{"compound": "Al2HfO5 glass", "system": "Cu(Al) defect", "method": "HSE06", "remark": "this method missed its lab check; a learned potential made the glass; only 3 of 6 sites gave a value", "site-to-site standard deviation of the vertical transition level (+1 → 0) relative to the valence band maximum [eV]": 1.00}
{"compound": "La2O3 glass", "system": "C(La) defect", "method": "HSE06", "remark": "this method missed its lab check; a learned potential made the glass; only 2 of 6 sites gave a value", "site-to-site standard deviation of the vertical transition level (0 → -1) relative to the valence band maximum [eV]": 0.69}
{"compound": "Si4N2O5 glass", "system": "Si(O) defect", "method": "HSE06", "remark": "this method missed its lab check in oxides; a learned potential made the glass; HSE06 spreads holes too much in silica; often inside a band", "site-to-site standard deviation of the vertical transition level (+1 → +2) relative to the valence band maximum [eV]": 0.37, "site-to-site standard deviation of the vertical transition level (0 → -1) relative to the valence band maximum [eV]": 0.47, "site-to-site standard deviation of the vertical transition level (-1 → -2) relative to the valence band maximum [eV]": 0.52}
{"compound": "Zr2Al2O7 glass", "system": "Co(i) defect", "method": "HSE06", "remark": "this method missed its lab check; a learned potential made the glass; only 3 of 6 sites gave a value", "site-to-site standard deviation of the vertical transition level (+4 → +3) relative to the valence band maximum [eV]": 0.14}
{"compound": "ZnSnO3 glass", "system": "Co(i) defect", "method": "HSE06", "remark": "this method missed its lab check; a learned potential made the glass", "site-to-site standard deviation of the vertical transition level (+4 → +3) relative to the valence band maximum [eV]": 0.26, "site-to-site standard deviation of the vertical transition level (+3 → +2) relative to the valence band maximum [eV]": 0.22}
{"compound": "Nb2O5 glass", "system": "Co(Nb) defect", "method": "HSE06", "remark": "this method missed its lab check; a learned potential made the glass", "site-to-site standard deviation of the vertical transition level (-2 → -3) relative to the valence band maximum [eV]": 0.35, "site-to-site standard deviation of the vertical transition level (-3 → -2) relative to the valence band maximum [eV]": 0.27}
{"compound": "LaAlO3 glass", "system": "Au(i) defect", "method": "HSE06", "remark": "this method missed its lab check; a learned potential made the glass", "site-to-site standard deviation of the vertical transition level (+2 → +1) relative to the valence band maximum [eV]": 0.33, "site-to-site standard deviation of the vertical transition level (0 → +1) relative to the valence band maximum [eV]": 0.22, "site-to-site standard deviation of the vertical transition level (0 → -1) relative to the valence band maximum [eV]": 0.16, "site-to-site standard deviation of the vertical transition level (-1 → 0) relative to the valence band maximum [eV]": 0.21}
{"compound": "amorphous SiO2", "system": "interstitial Ni", "method": "HSE06", "remark": "this method missed its lab check; a learned potential made the glass; HSE06 spreads holes too much in silica", "site-to-site standard deviation of the vertical transition level (+1 → 0) relative to the valence band maximum [eV]": 0.15}
{"compound": "AlN glass", "system": "Ag(i) defect", "method": "HSE06", "remark": "this method missed its lab check in oxides; a learned potential made the glass; only 2 of 6 sites gave a value", "site-to-site standard deviation of the vertical transition level (+2 → +3) relative to the valence band maximum [eV]": 0.34}
{"compound": "Si2N2O glass", "system": "C(N) defect", "method": "HSE06", "remark": "this method missed its lab check in oxides; a learned potential made the glass; only 2 of 6 sites gave a value", "site-to-site standard deviation of the vertical transition level (+1 → 0) relative to the valence band maximum [eV]": 1.19, "site-to-site standard deviation of the vertical transition level (0 → +1) relative to the valence band maximum [eV]": 0.70}
{"compound": "amorphous GeO2", "system": "C on O's site", "method": "HSE06", "remark": "this method missed its lab check; a learned potential made the glass; only 3 of 6 sites gave a value", "site-to-site standard deviation of the vertical transition level (+1 → 0) relative to the valence band maximum [eV]": 0.36}
{"compound": "Ta2O5 glass", "system": "Bi(Ta) defect", "method": "HSE06", "remark": "this method missed its lab check; a learned potential made the glass", "site-to-site standard deviation of the vertical transition level (-1 → 0) relative to the valence band maximum [eV]": 0.22}
{"compound": "Al2O3 glass", "system": "Cr(Al) defect", "method": "HSE06", "remark": "this method missed its lab check; a learned potential made the glass; only 2 of 6 sites gave a value", "site-to-site standard deviation of the vertical transition level (+3 → +2) relative to the valence band maximum [eV]": 1.03}
{"compound": "amorphous HfO2", "system": "Rh on Hf's site", "method": "HSE06", "remark": "this method missed its lab check; a learned potential made the glass", "site-to-site standard deviation of the vertical transition level (0 → +1) relative to the valence band maximum [eV]": 0.15, "site-to-site standard deviation of the vertical transition level (0 → -1) relative to the valence band maximum [eV]": 0.22, "site-to-site standard deviation of the vertical transition level (-1 → 0) relative to the valence band maximum [eV]": 0.25, "site-to-site standard deviation of the vertical transition level (-1 → -2) relative to the valence band maximum [eV]": 0.67, "site-to-site standard deviation of the vertical transition level (-2 → -1) relative to the valence band maximum [eV]": 0.22}
{"compound": "amorphous Si3N4", "system": "interstitial C", "method": "HSE06", "remark": "this method missed its lab check in oxides; a learned potential made the glass; only 3 of 6 sites gave a value", "site-to-site standard deviation of the vertical transition level (+1 → +2) relative to the valence band maximum [eV]": 0.60, "site-to-site standard deviation of the vertical transition level (0 → -1) relative to the valence band maximum [eV]": 0.17, "site-to-site standard deviation of the vertical transition level (-1 → 0) relative to the valence band maximum [eV]": 1.15, "site-to-site standard deviation of the vertical transition level (-2 → -3) relative to the valence band maximum [eV]": 0.54}
{"compound": "WO3 glass", "system": "Mn(W) defect", "method": "HSE06", "remark": "this method missed its lab check; a learned potential made the glass; only 2 of 6 sites gave a value", "site-to-site standard deviation of the vertical transition level (-3 → -4) relative to the valence band maximum [eV]": 0.08}